1. Tl4GaCl5 (I4): DFT-PBE total magnetic moment per atom 0.00 μB per atom